HSE06 on r2SCAN geometries predicts that an ordered alloy formed by replacing 1 out of every 16 Si atoms with Sb in silicon (Si) in Fd3̄m, #227 (cell formula Si₁₅Sb, SG F4̄3m, charge 0, tensile axis [111], other σij = 0) (remark: on a coarse k-mesh that may miss the band edges) has an E_LUMO − E_HOMO at the r²SCAN σ_max (0 in case of carrier doping by the impurity) of 0.00 eV.
HSE06 on r2SCAN geometries predicts that aluminum nitride (AlN) in P6₃mc, #186 (wurtzite, under hydrostatic tensile stress) (remark: on a coarse k-mesh that may miss the band edges) has an energy gap Eg at the strain of maximum r2SCAN stress of 2.27 eV.